Compound & Space group & Case & Functional & Remark & Surface energy per unit area [J/m2] \\
\hline
Au$_{2}$Cu$_{3}$In (10$\bar{1}$0) surface & P$\bar{6}$2m, hexagonal & 17.0 Å thick film & optPBE-vdW & doubtful: it includes the strain energy of another functional's geometry & 0.77 \\
MgSc$_{2}$Au$_{2}$ (100) surface & P4/mbm, tetragonal & 11.5 Å thick film & MS-B86bl & doubtful: it includes the strain energy of another functional's geometry & 1.48 \\
YRu2GeSi & I4mm & (100) surface, 8.3 Å film & PBEsol & - & 2.31 \\
SrCa$_{2}$Cu$_{9}$ (100) surface & C2/m, monoclinic & 12.6 Å thick film & HISS & doubtful: it includes the strain energy of another functional's geometry & 0.79 \\
IrRh (110) surface & Pmmn, orthorhombic & 11.0 Å thick film & HSE06 & doubtful: it includes the strain energy of another functional's geometry & 2.55 \\
TaNb3C2 & Pmn21 & (010) surface, 10.9 Å film & PET-OMat-S (machine-learned potential) & - & 2.77 \\
CsRbO$_{2}$Cl (010) surface & Cm, monoclinic & 9.7 Å thick film & PBEsol & doubtful: the reference from which the result counts may be unsound & 0.15 \\
Ba$_{8}$Au$_{2}$P (010) surface & C2/m, monoclinic & 9.9 Å thick film & PBEsol & - & 0.34 \\
TaNb$_{2}$Co$_{9}$ (0001) surface & R$\bar{3}$m, rhombohedral & 6.2 Å thick film & PBEsol+SOC & - & 2.92 \\
KRh$_{2}$P$_{2}$ (101) surface & I4/mmm, tetragonal & 11.1 Å thick film & vdW-DF3-opt1 & doubtful: it includes the strain energy of another functional's geometry & 1.17 \\
Rb$_{2}$AgRhCl$_{6}$ (10$\bar{1}$0) surface & P$\bar{3}$m1, trigonal & 12.0 Å thick film & HISS & doubtful: it includes the strain energy of another functional's geometry & 0.10 \\
ScCoC2 & P4/nmm & (100) surface, 11.6 Å film & LDA & doubtful: it includes the strain energy of another functional's geometry & 2.81 \\
Sr$_{2}$Ca$_{4}$La (11$\bar{2}$0) surface & P3m1, trigonal & 3.9 Å thick film & r2SCAN & - & 0.54 \\
Sc2SiSe & R-3m & (10-10) surface, 10.9 Å film & PBEsol & - & 1.71 \\
HfRhCuZn (110) surface & F$\bar{4}$3m, cubic & 6.6 Å thick film & HSE06 & doubtful: it includes the strain energy of another functional's geometry & 1.63 \\
Zr$_{8}$Au (001) surface & I4/mmm, tetragonal & 8.4 Å thick film & EAM (force field) & - & 1.30 \\
HfTiGe (001) surface & I4/mmm, tetragonal & 22.1 Å thick film & LDA & doubtful: it includes the strain energy of another functional's geometry & 1.95 \\
SrMgAg (100) surface & P4/nmm, tetragonal & 9.1 Å thick film & PET-OMat-S (machine-learned potential) & - & 0.54 \\
TiWMoAl (110) surface & F$\bar{4}$3m, cubic & 8.8 Å thick film & PET-OMAD-S (machine-learned potential) & - & 2.26 \\
RaAgPoF (100) surface & P4/nmm, tetragonal & 4.7 Å thick film & HSE06 & - & 0.32 \\
Cd$_{2}$ZnWO$_{6}$ (010) surface & P2$_{1}$/c, monoclinic & 5.5 Å thick film & PBEsol & - & 0.67 \\
Rh4PtGa5 & P4/mmm & (110) surface, 8.3 Å film & MACE-MPA-0 (machine-learned potential) & - & 0.99 \\
TaAgS2 & P63/mmc & (10-10) surface, 5.7 Å film & HISS+SOC & doubtful: it includes the strain energy of another functional's geometry & 1.09 \\
Rh6CoPt2 & C2/m & (100) surface, 5.4 Å film & PBEsol & - & 2.94 \\
YAuAgIn (110) surface & F$\bar{4}$3m, cubic & 7.3 Å thick film & r²SCAN+rVV10 & - & 1.27 \\
YPtAg (010) surface & Cmcm, orthorhombic & 14.3 Å thick film & PBEsol & - & 1.58 \\
LaRhPF (100) surface & P4/nmm, tetragonal & 9.7 Å thick film & HSE06 & doubtful: it includes the strain energy of another functional's geometry & 1.03 \\
Zr3Ru2Si4 & C2/m & (010) surface, 8.0 Å film & r2SCAN & - & 2.15 \\
KHSe$_{3}$ (100) surface & P$\bar{1}$, triclinic & 18.9 Å thick film & LDA & doubtful: it includes the strain energy of another functional's geometry & 0.27 \\
LaPtPdIn (10$\bar{1}$0) surface & P6$_{3}$mc, hexagonal & 4.0 Å thick film & optB86b-vdW & doubtful: it includes the strain energy of another functional's geometry & 1.51 \\
double perovskite Ba$_{2}$CaReO$_{6}$ (100) surface & I4/m, tetragonal & 8.8 Å thick film & r2SCAN & - & 1.09 \\
HfNi$_{4}$P$_{2}$ (001) surface & P4$_{2}$/mnm, tetragonal & 8.8 Å thick film & vdW-DF3-opt1 & doubtful: it includes the strain energy of another functional's geometry & 2.27 \\